Computed values

* on Mo(110), the step Mo(cyclo-C(CH<sub>2</sub>CH<sub>2</sub>)CHCHCHCH)(a) → Mo(a) + cyclo-C(CH<sub>2</sub>CH<sub>2</sub>)CHCHCHCH(a): rev-vdW-DF2 (remark: the barrier may be far too high, as the path may not begin at the reactant's lowest pose) Mo-C distance in the transition state (breaking bond) 2.87 Å, magnitude of the transition state's imaginary frequency (rigid slab) 80 cm-1, net Bader charge on the adsorbate in the transition state -1.60 e, zero-point correction to the forward barrier 0.03 eV